Computed values

unsupported 8-cation-layer ZrO2 (011) slab cleaved from the monoclinic P21/c phase, 2 N substituted for 3 O, 1× per 38 Å² surface cell on each side / r2SCAN+rVV10 (remark: not checked against measurements) / interlayer spacing between cation layers 1 and 2 (numbered from the surface, averaged over both faces): 1.369 Å / interlayer spacing between cation layers 2 and 3 (numbered from the surface, averaged over both faces): 2.183 Å / interlayer spacing between cation layers 3 and 4 (numbered from the surface, averaged over both faces): 1.551 Å / interlayer spacing between cation layers 4 and 5 (numbered from the surface, averaged over both faces): 2.155 Å
reaction Si(CH3)2(N(C(CH3)(NCH3))(CH3))* → Si(CH3)(N(C(CH3)(NCH3))(CH3))* + CH3* on Cu(111) / rev-vdW-DF2 (remark: not checked against measurements) / reaction energy for separately adsorbed reactants and products: 0.96 eV